Computed values

Formula, Symmetry, Theory, Remark, Result, lab value
InAuSb2, P3m1, PET-OMat-S (machine-learned potential), -, Voigt–Reuss–Hill shear modulus 6.70 GPa; VRH-averaged elastic modulus E 19.10 GPa; single-crystal elastic constant C11 49.94 GPa; single-crystal elastic constant C12 38.37 GPa; single-crystal elastic constant C13 36.08 GPa; single-crystal elastic constant C33 69.59 GPa, -
CsRbCa2Cl6, P4/mmm, PET-OMat-S (machine-learned potential), -, Voigt–Reuss–Hill shear modulus 12.83 GPa; VRH-averaged elastic modulus E 32.66 GPa; single-crystal elastic constant C11 51.82 GPa; single-crystal elastic constant C12 10.11 GPa; single-crystal elastic constant C13 9.88 GPa; single-crystal elastic constant C33 51.97 GPa, -
ordered ZnSe0.5Te0.5, P3m1, Stillinger-Weber (force field), -, Voigt–Reuss–Hill shear modulus 32.73 GPa; VRH-averaged elastic modulus E 86.16 GPa; single-crystal elastic constant C11 132.4 GPa; single-crystal elastic constant C12 63.30 GPa; single-crystal elastic constant C13 49.15 GPa; single-crystal elastic constant C33 118.8 GPa, -
InS (indium monosulfide), P63/mmc, LDA, -, Voigt–Reuss–Hill shear modulus 18.10 GPa; VRH-averaged elastic modulus E 46.31 GPa; single-crystal elastic constant C11 83.34 GPa; single-crystal elastic constant C12 28.68 GPa; single-crystal elastic constant C13 16.57 GPa, -
HLuO2, Pmn21, PET-OMAD-S (machine-learned potential), -, "Voigt–Reuss–Hill shear modulus 59.59 GPa; VRH-averaged elastic modulus E 150.4 GPa; ν (Hill average) 0.262; aggregate compressional wave velocity VP 4.817 km s⁻¹; speed of sound (shear waves, polycrystal) 2.737 km s⁻¹; ΘD (elastic) 409.2 K", -
Al2PAs, P3m1, PBE, -, Voigt–Reuss–Hill shear modulus 42.00 GPa; VRH-averaged elastic modulus E 106.1 GPa; single-crystal elastic constant C11 136.4 GPa; single-crystal elastic constant C12 50.29 GPa; single-crystal elastic constant C13 35.74 GPa, -
LiInFe4O8, F-43m, MACE-MPA-0 (machine-learned potential), not the ground state, Voigt–Reuss–Hill shear modulus 57.40 GPa; VRH-averaged elastic modulus E 150.4 GPa; single-crystal elastic constant C11 179.1 GPa; single-crystal elastic constant C12 108.3 GPa; single-crystal elastic constant C44 79.44 GPa, -
YAu3, Pm-3m, PET-OMat-S (machine-learned potential), -, Voigt–Reuss–Hill shear modulus 11.04 GPa; VRH-averaged elastic modulus E 32.06 GPa; single-crystal elastic constant C11 135.3 GPa; single-crystal elastic constant C12 99.39 GPa; single-crystal elastic constant C44 7.89 GPa; ν (Hill average) 0.452, -
silicon-III, -, GFN1-xTB (tight binding), -, Voigt–Reuss–Hill shear modulus 40.99 GPa; VRH-averaged elastic modulus E 102.9 GPa; energy difference ΔE relative to the diamond-type (A4) structure 164.1 meV atom⁻¹; ν (Hill average) 0.256; empirically estimated Vickers hardness 6.189 GPa; aggregate compressional wave velocity VP 7.347 km s⁻¹, "Si (Fd-3m): shear modulus = 66.7 GPa (298 K, Voigt-Reuss-Hill average), Young's modulus = 161 GPa (polycrystal), Poisson's ratio = 0.23 (substrate), longitudinal speed of sound = 8.47 km/s; Si (diamond, Fd-3m): Knoop hardness = 1150 kgf/mm² (300 K)"
galena (lead sulfide), -, r2SCAN, -, Voigt–Reuss–Hill shear modulus 32.36 GPa; VRH-averaged elastic modulus E 81.89 GPa; single-crystal elastic constant C11 139.3 GPa; single-crystal elastic constant C12 17.67 GPa; single-crystal elastic constant C44 20.61 GPa, "shear modulus = 32.6 GPa (galena), Young's modulus = 70.4 GPa (ultrasonic pulse echo), C11 = 127 GPa (rock salt, 300 K), C12 = 29.8 GPa (galena, single crystal, 298 K), C44 = 25 GPa (single crystal)"
BeFeCo2, P4/mmm, PET-OMat-S (machine-learned potential), -, Voigt–Reuss–Hill shear modulus 97.09 GPa; VRH-averaged elastic modulus E 244.4 GPa; single-crystal elastic constant C11 317.2 GPa; single-crystal elastic constant C12 60.59 GPa; single-crystal elastic constant C13 130.9 GPa; single-crystal elastic constant C33 241.3 GPa, -
Sn2PbSi5, Cmm2, GFN1-xTB (tight binding), -, "Voigt–Reuss–Hill shear modulus 20.94 GPa; VRH-averaged elastic modulus E 57.06 GPa; ν (Hill average) 0.362; aggregate compressional wave velocity VP 4.528 km s⁻¹; speed of sound (shear waves, polycrystal) 2.103 km s⁻¹; ΘD (elastic) 239.1 K", -
SnCSi2O8, C2, MACE-MPA-0 (machine-learned potential), -, Voigt–Reuss–Hill shear modulus 30.27 GPa; VRH-averaged elastic modulus E 69.59 GPa, -
RbBiO2, R-3m, MACE-MPA-0 (machine-learned potential), -, Voigt–Reuss–Hill shear modulus 34.43 GPa; VRH-averaged elastic modulus E 87.71 GPa; single-crystal elastic constant C11 120.7 GPa; single-crystal elastic constant C12 42.38 GPa; single-crystal elastic constant C13 36.50 GPa; single-crystal elastic constant C33 110.4 GPa, -
Mn2InSb, P-6m2, SevenNet-l3i5 (machine-learned potential), -, Voigt–Reuss–Hill shear modulus 27.26 GPa; VRH-averaged elastic modulus E 73.41 GPa; single-crystal elastic constant C11 136.9 GPa; single-crystal elastic constant C12 57.02 GPa; single-crystal elastic constant C13 46.29 GPa; single-crystal elastic constant C33 143.4 GPa, -
Mg2ZnSTe2, P3m1, PET-OMat-S (machine-learned potential), -, Voigt–Reuss–Hill shear modulus 13.29 GPa; VRH-averaged elastic modulus E 35.81 GPa; single-crystal elastic constant C11 54.68 GPa; single-crystal elastic constant C12 29.64 GPa; single-crystal elastic constant C13 26.46 GPa; single-crystal elastic constant C33 80.33 GPa, -
SnGe, F-43m, SevenNet-l3i5 (machine-learned potential), -, Voigt–Reuss–Hill shear modulus 15.55 GPa; VRH-averaged elastic modulus E 42.63 GPa; single-crystal elastic constant C11 73.63 GPa; single-crystal elastic constant C12 45.31 GPa; single-crystal elastic constant C44 16.56 GPa, -
InGaN2, P3m1, LDA, -, Voigt–Reuss–Hill shear modulus 71.07 GPa; VRH-averaged elastic modulus E 185.4 GPa; single-crystal elastic constant C11 252.0 GPa; single-crystal elastic constant C12 110.4 GPa; single-crystal elastic constant C13 95.42 GPa, -
MgSnO3, Pm-3m, PBE, -, Voigt–Reuss–Hill shear modulus 69.41 GPa; VRH-averaged elastic modulus E 180.9 GPa; single-crystal elastic constant C11 295.5 GPa; single-crystal elastic constant C12 81.90 GPa; single-crystal elastic constant C44 51.66 GPa, -
GaCu2InO4, P-3m1, r²SCAN+D3(BJ), -, Voigt–Reuss–Hill shear modulus 46.83 GPa; VRH-averaged elastic modulus E 127.7 GPa; single-crystal elastic constant C11 205.8 GPa; single-crystal elastic constant C12 93.02 GPa; single-crystal elastic constant C13 114.2 GPa, -
germanium-I, -, PET-MAD-S 1.6 (machine-learned potential), -, Voigt–Reuss–Hill shear modulus 35.91 GPa; VRH-averaged elastic modulus E 89.78 GPa; single-crystal elastic constant C11 95.20 GPa; single-crystal elastic constant C12 42.16 GPa; single-crystal elastic constant C44 43.99 GPa; ν (Hill average) 0.250, "shear modulus = 56.4 GPa (treated as isotropic solid), Young's modulus = 130 GPa, C11 = 129 GPa (diamond), C12 = 49.23 GPa, C44 = 67 GPa (diamond, single crystal), Poisson's ratio = 0.278 (diamond cubic, 125 to 375 K)"
In2GaN2As, Imm2, PBE+D3(BJ), doubtful, "Voigt–Reuss–Hill shear modulus 46.30 GPa; VRH-averaged elastic modulus E 120.6 GPa; ν (Hill average) 0.303; empirically estimated Vickers hardness 6.992 GPa; aggregate compressional wave velocity VP 5.125 km s⁻¹; speed of sound (shear waves, polycrystal) 2.727 km s⁻¹", -
2H-Si0.5Ge0.5, -, PBE, -, Voigt–Reuss–Hill shear modulus 55.75 GPa; VRH-averaged elastic modulus E 133.7 GPa; total energy with respect to the R-3m structure 16.95 meV atom⁻¹, -
zincblende aluminum arsenide, F-43m, GFN1-xTB (tight binding), -, Voigt–Reuss–Hill shear modulus 27.53 GPa; VRH-averaged elastic modulus E 72.61 GPa; single-crystal elastic constant C11 89.77 GPa; single-crystal elastic constant C12 55.34 GPa; single-crystal elastic constant C44 37.71 GPa; ν (Hill average) 0.319, "shear modulus = 44 GPa, Young's modulus = 116 GPa, C11 = 119.3 GPa (zinc blende, 300 K), C12 = 57 GPa, C44 = 59 GPa, Poisson's ratio = 0.27"
ordered Ge0.25Si0.75O2, C2, rigid-ion Morse (force field), -, "Voigt–Reuss–Hill shear modulus 31.94 GPa; VRH-averaged elastic modulus E 43.57 GPa; ν (Hill average) -0.318; aggregate compressional wave velocity VP 4.349 km s⁻¹; speed of sound (shear waves, polycrystal) 3.426 km s⁻¹; ΘD (elastic) 445.3 K", -
Cd2STe, P-4m2, LAK, -, Voigt–Reuss–Hill shear modulus 16.13 GPa; VRH-averaged elastic modulus E 43.18 GPa; single-crystal elastic constant C11 77.44 GPa; single-crystal elastic constant C12 22.97 GPa; single-crystal elastic constant C13 38.53 GPa, -
ZnSnCl6, R-3, PBE, -, Voigt–Reuss–Hill shear modulus 14.00 GPa; VRH-averaged elastic modulus E 35.12 GPa; single-crystal elastic constant C11 36.16 GPa; single-crystal elastic constant C12 9.68 GPa; single-crystal elastic constant C13 18.46 GPa, -
Au2In2Bi, P3m1, PET-OMat-S (machine-learned potential), -, Voigt–Reuss–Hill shear modulus 5.37 GPa; VRH-averaged elastic modulus E 15.53 GPa; single-crystal elastic constant C11 62.10 GPa; single-crystal elastic constant C12 47.49 GPa; single-crystal elastic constant C13 43.42 GPa; single-crystal elastic constant C33 45.86 GPa, -
ordered Sn0.125Si0.875, P-43m, LDA, -, Voigt–Reuss–Hill shear modulus 57.82 GPa; VRH-averaged elastic modulus E 142.2 GPa; single-crystal elastic constant C11 146.5 GPa; single-crystal elastic constant C12 58.18 GPa; single-crystal elastic constant C44 69.25 GPa; ν (Hill average) 0.230, -
ordered Si0.75Sn0.25, P-4m2, MACE-MPA-0 (machine-learned potential), -, Voigt–Reuss–Hill shear modulus 31.84 GPa; VRH-averaged elastic modulus E 83.55 GPa; single-crystal elastic constant C11 119.9 GPa; single-crystal elastic constant C12 41.74 GPa; single-crystal elastic constant C13 59.28 GPa; single-crystal elastic constant C33 107.0 GPa, -
LiCrS2, C2/m, PET-OMat-S (machine-learned potential), -, "Voigt–Reuss–Hill shear modulus 37.35 GPa; VRH-averaged elastic modulus E 92.77 GPa; ν (Hill average) 0.242; aggregate compressional wave velocity VP 5.836 km s⁻¹; speed of sound (shear waves, polycrystal) 3.404 km s⁻¹; ΘD (elastic) 447.5 K", -
Li6O2ClBr, P4/mmm, LDA, -, Voigt–Reuss–Hill shear modulus 44.63 GPa; VRH-averaged elastic modulus E 107.7 GPa; single-crystal elastic constant C11 110.1 GPa; single-crystal elastic constant C12 37.10 GPa; single-crystal elastic constant C13 36.37 GPa, -